Computed values

Task: estimate the PET-MAD-S 1.6 (machine-learned potential) result for lithium indium ditelluride [R-3m].
Answer: volume 27.1 Å³ per atom

Task: estimate the PET-OMAD-S (machine-learned potential) result for intermetallic VSn [R-3m].
Answer: volume 17.5 Å³ per atom